{"formula": "gaseous MoO2Br", "case": "name: bromodioxomolybdenum", "xc": "CCSD(T)//ωB97X-D3(BJ)", "remark": "not checked against measurements", "ionisation energy (vertical) [eV]": 9.35, "adiabatic ionization potential [eV]": 9.15, "EA_v [eV]": 2.11}
{"formula": "Ga-Zn-O in the amorphous phase (Ga:Zn at. ratio 1:2)", "case": "O atom (bonded to 1 Ga and 2 Zn; 3.15 Å from the defect) at interstitial H (charge -1; as a hydroxyl; nearest metals Ga at 2.3 Å, Ga at 2.5 Å, Ga at 2.6 Å, Zn at 3.1 Å and Zn at 3.1 Å)", "xc": "r2SCAN meta-GGA", "remark": "such values missed their lab check; a learned potential made the glass; metals trap two of the electrons, and in HSE06 such forms are almost never as stable as charge +1", "¹⁷O quadrupolar coupling constant C_Q [MHz]": 4.62, "EFG asymmetry parameter η": 0.09}
{"formula": "monoclinic ZrO₂(1̄11) with a bridging hydroxyl coverage of 4.5 OH/nm²", "case": "reaction OH* + CF3COOH → O2CCF3* + H2O (surface group's replacement), surface supercell of 1.33 nm²", "xc": "RPBE//r2SCAN+rVV10", "remark": "not checked against measurements; the product isn't quite the equation's", "reaction energy from separated reactants to separated products [eV]": -0.49, "ΔE_rxn from the separated reactants to the adsorbed products, prior to desorption [eV]": -0.87, "E_des (product) [eV]": 0.38}
{"formula": "C interstitial at the coincidence-lattice interface between NiAl(110) and Ru(0001)", "case": "A = 0.93 nm² per solute, coincidence lattice of 8:15 surface meshes, azimuthal rotation 30°, Ru strained by -0.2% and -2.2%", "xc": "RPBE", "remark": "the same calculation in r2SCAN missed its lab check; an idealized interface, with no sites tried inside the Ru; the conductor would break within itself first", "change in ideal work of separation per segregant atom, Rice-Wang thermodynamic model, segregant on the NiAl fracture surface (negative if embrittling) [eV]": 0.37}
{"formula": "gaseous SiOCl(OH)⁺", "case": "doublet, cation of: chloro(hydroxo)oxosilicon", "xc": "ωB97X-D3(BJ)", "stockholder (Hirshfeld) charge on Si [e]": 0.83, "partial charge (Hirshfeld) of the lone O on central Si [e]": -0.05, "stockholder (Hirshfeld) charge on Cl [e]": 0.16, "Hirshfeld charge of the hydroxo ligand [e]": 0.06, "Hirshfeld atomic spin population of silicon": 0.05, "Hirshfeld spin population of the monatomic O ligand on the central Si": 0.90}
{"formula": "fourth transition state in the aqueous cleavage of the Si-O bond of Si(OSiH3)2(OH)-OSiH3 (a cluster model of SiO2) by NH2O⁻", "case": "3 further explicit waters, etchant at 1 mol/L, associative path; at this point: Si-O breaks", "xc": "ωB97M-V/SMD//B3LYP-D4", "Wiberg index of the scissile Si–O bond to the leaving group": 0.16, "net atomic charge of the silicon centre from intrinsic atomic orbitals [e]": 1.90, "IAO partial charge of the leaving oxygen atom [e]": -1.05}
{"formula": "NiSi2", "sg": "Fm-3m", "case": "free-standing 1.24 nm thick (111) film, 12 atomic layers, both faces Si-terminated and cut 0.78 Å above the next Ni layer, with 8 F atoms/nm² adsorbed in an ordered layer on the top face", "xc": "r2SCAN meta-GGA", "relaxed d_1,2 (top layer = 1) [Å]": 0.892, "relaxed d_2,3 (top layer = 1) [Å]": 0.511, "relaxed d_3,4 (top layer = 1) [Å]": 1.707}
{"formula": "interstitial O in amorphous InGaZnO4", "case": "at a site where it rests at charge 0 as a peroxide ion, with O bonded to Ga at 1.84 Å, In at 2.18 Å, and O bonded to Zn at 1.98 Å, Zn at 2.02 Å", "xc": "r2SCAN meta-GGA", "remark": "a learned potential made the glass; not checked against measurements, and a related check on crystals missed; a single hole may be bound too weakly; one site in one model", "transition level ε(0/-1) measured down from the CBM [eV]": 0.82, "transition level ε(-1/-2) measured down from the CBM [eV]": 0.92, "transition level ε(0/-1) measured from the VBM [eV]": 0.72, "transition level ε(-1/-2) measured from the VBM [eV]": 0.62}
{"formula": "brookite TiO2 with 1 Al for Ti and 1 Cl for O in 16 formula units", "case": "lowest in energy of the arrangements tried, cell shape and volume relaxed, space group P1", "xc": "r2SCAN+rVV10", "remark": "not checked against measurements; the brookite cell's phonons weren't tested", "mean bond distance around Ti [Å]": 1.940, "Ti effective coordination number": 5.5, "mean bond distance around Al [Å]": 1.896, "Al effective coordination number": 5.3}
{"formula": "beta-gallium(III) oxide", "case": "B in an interstitial position, lowest-energy state along the hop path", "xc": "DFT (PBEsol)", "remark": "a rival form or path lies close; not checked against measurements", "charge-state +3 relaxation volume, Fermi level pinned to the valence band edge [Å³]": 8.2, "defect relaxation volume in charge state +3 at E_F = E_CBM [Å³]": 30.1}
{"formula": "B3 aluminum arsenide", "case": "Al-site Ti, q = +1, no scattering by free electrons or holes", "xc": "PBEsol (partly with r2SCAN force constants) + T-matrix and Boltzmann transport", "remark": "the same calculation in r2SCAN missed its lab check on dopants that give free carriers; the defect's scattering is probably a little low", "n_defect for a 10% reduction in κ_L at room temperature [per cm³]": 6.8e+18, "n_defect for a 50% reduction in κ_L at room temperature [per cm³]": 8.9e+19}
{"formula": "(0001)-oriented α-Al₂O₃ with its surface hydroxylated to 15.3 bridging OH per nm²", "case": "surface O atom (bonded to H and 2 Al, and to Al of the adsorbate; donating 2 H bonds to O; 0.1 Å above the adsorbate-free surface's top heavy atom) beside intact adsorbed AlHMe2, adsorption density 0.73 nm⁻²", "xc": "r2SCAN on r2SCAN+rVV10 geometries", "ground-state QTAIM charge of O [e]": -1.59, "Bader charge on O in the core-hole state, including the charge of the hole [e]": -1.01}